Compound; Symmetry; Case; Functional; Remark; Result
fcc Cu(111) deposited on trigonal BaMg2As2(10-11); -; -; r2SCAN+rVV10; -; "shortest interatomic distance across the interface 2.52 Å; interface dipole (ID) 2.34 eV"
cubic SiGe(110)/monoclinic Al2O3(100) junction; -; -; r2SCAN+rVV10 with HSE06 band edges; -; "valence band offset Ev(SiGe) − Ev(Al2O3) 3.62 eV; conduction band offset Ec(SiGe) − Ec(Al2O3) -2.01 eV"
hexagonal MnAs(10-10) on top of tetragonal La2O2Te(101); -; -; r2SCAN+rVV10 with HSE06 band edges; this method failed a lab check: a barrier's change between two metals on one substrate; "n-type barrier height 2.60 eV; p-type barrier height 0.0142 eV"
Fm-3m LaP(100) on F-43m TiPtGe(110), fit 2; -; -; r2SCAN+rVV10 with HSE06 band edges; -; "valence band offset Ev(LaP) − Ev(TiPtGe) 0.0567 eV; conduction band offset Ec(LaP) − Ec(TiPtGe) -1.37 eV"
Imma NiFe2O4(100) [spinel (110)] on Pm-3m BaSnO3(110); -; -; r2SCAN+rVV10; -; "separation work 2.85 J/m^2; shortest interatomic distance across the interface 1.87 Å; interface dipole (ID) 0.600 eV"
body-centered cubic Li(110) on top of trigonal ThCu2P2(0001); -; -; r2SCAN+rVV10 with HSE06 band edges; this method failed a lab check: a barrier's change between two metals on one substrate; "n-type barrier height -0.0781 eV; p-type barrier height 0.427 eV"
P2/c LuTaO4(010) on Ia-3d Y3Al5O12(110); -; -; r2SCAN+rVV10; -; shortest interatomic distance across the interface 1.78 Å
cubic GaP(100) deposited on monoclinic Bi2O3(10-1); -; -; r2SCAN+rVV10; -; "separation work 0.921 J/m^2; shortest interatomic distance across the interface 1.81 Å; interface dipole (ID) 1.05 eV"
Yb3Si5 on SiGe(001); -; -; r2SCAN; -; γ_int 0.573 J/m^2
cubic LaAlO3(100) deposited on hexagonal MgTe(11-20); -; -; r2SCAN+rVV10; -; "separation work 0.975 J/m^2; shortest interatomic distance across the interface 1.88 Å; interface dipole (ID) -1.01 eV"
tetragonal AlInP2(100) [zincblende (110)] deposited on cubic CrN(100); -; -; r2SCAN+rVV10; -; "separation work 1.10 J/m^2; shortest interatomic distance across the interface 1.94 Å; interface dipole (ID) 1.13 eV"
Ge3AsP2; C2/m; -; r2SCAN+rVV10; -; magnetization M 0.00 μB/atom
ZrNi2Al5; I4/mmm; (116) surface, no spin; r2SCAN; -; workfunction 4.22 eV
orthorhombic Ir2Si(010) deposited on α-W(110); -; -; r2SCAN+rVV10; -; "separation work 6.20 J/m^2; shortest interatomic distance across the interface 2.54 Å; work function of Ir2Si minus that of W 0.225 eV"
cubic SrTiO3(100)/cubic ZnS(100) junction, fit 2; -; -; r2SCAN+rVV10 with HSE06 band edges; -; "valence band offset Ev(SrTiO3) − Ev(ZnS) -0.954 eV; conduction band offset Ec(SrTiO3) − Ec(ZnS) -1.02 eV"
C2/m Nb2Se(100) on Fmmm Rb2P3(001); -; -; r2SCAN+rVV10 with HSE06 band edges; this method failed a lab check: a barrier's change between two metals on one substrate; "n-type barrier height 1.32 eV; p-type barrier height 0.0384 eV"
Pbam Ca2SnO4(101) on F-43m AlP(110); -; -; r2SCAN+rVV10; -; "separation work 1.38 J/m^2; shortest interatomic distance across the interface 1.75 Å; interface dipole (ID) -1.75 eV"
GaSb/In0.8125Al0.1875Sb, coherently strained to (001)-oriented In0.3125Ga0.6875Sb; -; -; HSE06 + spin-orbit coupling; -; "conduction band offset Ec(In0.8125Al0.1875Sb) − Ec(GaSb) 0.159 eV; valence band offset Ev(GaSb) − Ev(In0.8125Al0.1875Sb) 0.0338 eV; calculated Eg(GaSb) 0.296 eV; calculated Eg(In0.8125Al0.1875Sb) 0.489 eV"
PtSSe/HfSSe vdW heterojunction; -; -; r2SCAN+rVV10; -; "binding energy per unit area 14.6 meV/Å^2; interfacial distance 3.46 Å; interfacial dipole shift -0.0468 eV"
monoclinic NbAs2(001) deposited on hexagonal ZnO(10-10); -; -; r2SCAN+rVV10; this method failed a lab check: work of separation; separation work 1.89 J/m^2
β-Mn-type Mo3Al2C(110) deposited on α-Ta(110); -; -; r2SCAN+rVV10; -; "separation work 4.57 J/m^2; shortest interatomic distance across the interface 2.62 Å; work function of Mo3Al2C minus that of Ta -0.779 eV"
ZrSeS/WSeS vdW heterojunction; -; -; HSE06 with r2SCAN's spin-orbit shift; -; "calculated Eg(WSeS) 1.90 eV; calculated Eg(ZrSeS) 1.38 eV"
tetragonal BaCu2O2(001)/tetragonal BaTiO3(100) junction; -; -; r2SCAN+rVV10 with HSE06 band edges; -; "valence band offset Ev(BaCu2O2) − Ev(BaTiO3) 0.971 eV; conduction band offset Ec(BaCu2O2) − Ec(BaTiO3) 0.271 eV"
cubic TlBr(110)/cubic Si(100) junction, fit 4; -; -; r2SCAN+rVV10 with HSE06 band edges; -; "valence band offset Ev(TlBr) − Ev(Si) -1.44 eV; conduction band offset Ec(TlBr) − Ec(Si) -0.706 eV"